First-principles data

[PBE+D3(BJ)] GeSSe (P3m1, trigonal), free-standing 2D crystal, 1 layer (remark: doubtful: the gap is so narrow that the bands may be crossed or inverted): computed E_g (direct) = 0.711 eV
[PBE0@PBE] HfZrO4 (Pmmn), (010) surface, 8.9 Å film: computed E_g (direct) = 5.707 eV